First-principles data

Within r²SCAN+rVV10, monoclinic Y6Bi5Se (yttrium bismuth selenide) (space group C2/m) is found to have a reflectance at 450 nm of 39 %, a reflectance at 550 nm of 41 %, a reflectance at 633 nm of 40 % and a reflectance at 650 nm of 40 %. Within r2SCAN, monoclinic Sc6As3SeS2 (space group C2/m) is found to have a reflectance at 450 nm of 32 %, a reflectance at 550 nm of 28 %, a reflectance at 633 nm of 25 % and a reflectance at 650 nm of 24 %. Within r²SCAN+rVV10, monoclinic BiLa4Sb2As (space group P2/m) is found to have a reflectance at 450 nm of 38 %, a reflectance at 550 nm of 35 %, a reflectance at 633 nm of 34 % and a reflectance at 650 nm of 35 %. Sc5PtCu4 (space group P4/mmm) was studied in r2SCAN, where its reflectance at 450 nm equals 27 %, its reflectance at 550 nm equals 39 %, its reflectance at 633 nm equals 53 % and its reflectance at 650 nm equals 55 %. Within r2SCAN, tetragonal intermetallic SrAu2Sn2 (space group I4/mmm) is found to have a reflectance at 450 nm of 41 %, a reflectance at 550 nm of 56 %, a reflectance at 633 nm of 70 % and a reflectance at 650 nm of 72 %. tetragonal ZrPd5Si (zirconium palladium silicide) (space group P4/mmm) was studied in r2SCAN, where its reflectance at 450 nm equals 62 %, its reflectance at 550 nm equals 59 %, its reflectance at 633 nm equals 56 % and its reflectance at 650 nm equals 56 %. Sr3Ni6Sb4As2 (space group Immm) was studied in r2SCAN, where its reflectance at 450 nm equals 34 %, its reflectance at 550 nm equals 48 %, its reflectance at 633 nm equals 55 % and its reflectance at 650 nm equals 56 %. Within r2SCAN, hexagonal Nb3AuC2 (niobium gold carbide) (space group P6_3/mmc) is found to have a reflectance at 450 nm of 48 %, a reflectance at 550 nm of 56 %, a reflectance at 633 nm of 62 % and a reflectance at 650 nm of 64 %. orthorhombic intermetallic Hf6PtZn5 (space group Immm) was studied in r2SCAN, where its reflectance at 450 nm equals 53 %, its reflectance at 550 nm equals 54 %, its reflectance at 633 nm equals 55 % and its reflectance at 650 nm equals 56 %. Within r2SCAN, tetragonal NbS (niobium sulfide) (space group I4_1md) is found to have a reflectance at 450 nm of 50 %, a reflectance at 550 nm of 52 %, a reflectance at 633 nm of 45 % and a reflectance at 650 nm of 44 %. Within r2SCAN, ScTiCu4ZnAl (space group P4/mmm) is found to have a reflectance at 450 nm of 38 %, a reflectance at 550 nm of 41 %, a reflectance at 633 nm of 47 % and a reflectance at 650 nm of 49 %. orthorhombic intermetallic Ti4Nb4Ru (space group Fmmm) was studied in r2SCAN, where its reflectance at 450 nm equals 55 %, its reflectance at 550 nm equals 57 %, its reflectance at 633 nm equals 58 % and its reflectance at 650 nm equals 59 %. YZr3N4 (space group Pm-3m) was studied in r2SCAN, where its reflectance at 450 nm equals 12 %, its reflectance at 550 nm equals 90 %, its reflectance at 633 nm equals 93 % and its reflectance at 650 nm equals 94 %. Within r2SCAN, tetragonal Nb5GaSi2 (niobium gallium silicide) (space group I4/mcm) is found to have a reflectance at 450 nm of 52 %, a reflectance at 550 nm of 54 %, a reflectance at 633 nm of 56 % and a reflectance at 650 nm of 56 %. Within r2SCAN, hexagonal intermetallic Zr9Mo4Pd (space group P6_3/mmc) is found to have a reflectance at 450 nm of 56 %, a reflectance at 550 nm of 59 %, a reflectance at 633 nm of 62 % and a reflectance at 650 nm of 62 %. Within r2SCAN, monoclinic ScZr4N (scandium zirconium nitride) (space group C2/c) is found to have a reflectance at 450 nm of 51 %, a reflectance at 550 nm of 54 %, a reflectance at 633 nm of 55 % and a reflectance at 650 nm of 55 %. Within r2SCAN, orthorhombic intermetallic Nb3WMo8 (space group Immm) is found to have a reflectance at 450 nm of 60 %, a reflectance at 550 nm of 56 %, a reflectance at 633 nm of 59 % and a reflectance at 650 nm of 60 %. tetragonal intermetallic Ta4Nb3Sn (space group P4/mmm) was studied in r2SCAN, where its reflectance at 450 nm equals 49 %, its reflectance at 550 nm equals 53 %, its reflectance at 633 nm equals 60 % and its reflectance at 650 nm equals 61 %. Within r2SCAN, monoclinic Pt8Cu2Sb (platinum copper antimonide) (space group C2/m) is found to have a reflectance at 450 nm of 59 %, a reflectance at 550 nm of 64 %, a reflectance at 633 nm of 66 % and a reflectance at 650 nm of 67 %. Within r2SCAN, trigonal intermetallic Y2RhGa6 (space group P-3m1) is found to have a reflectance at 450 nm of 55 %, a reflectance at 550 nm of 53 %, a reflectance at 633 nm of 57 % and a reflectance at 650 nm of 58 %. Within r2SCAN, orthorhombic intermetallic Mn2Ni3Ir3 (space group Pmmm) is found to have a reflectance at 450 nm of 66 %, a reflectance at 550 nm of 64 %, a reflectance at 633 nm of 65 % and a reflectance at 650 nm of 66 %. Within r2SCAN, orthorhombic Li8La7Ge10 (lithium lanthanum germanide) (space group Cmmm) is found to have a reflectance at 450 nm of 46 %, a reflectance at 550 nm of 46 %, a reflectance at 633 nm of 45 % and a reflectance at 650 nm of 45 %. orthorhombic intermetallic VFeNiRu (space group Pmmm) was studied in r2SCAN, where its reflectance at 450 nm equals 66 %, its reflectance at 550 nm equals 67 %, its reflectance at 633 nm equals 65 % and its reflectance at 650 nm equals 65 %. Within r²SCAN+rVV10, tetragonal La2MgCBi (space group P4/mmm) is found to have a reflectance at 450 nm of 40 %, a reflectance at 550 nm of 40 %, a reflectance at 633 nm of 38 % and a reflectance at 650 nm of 37 %.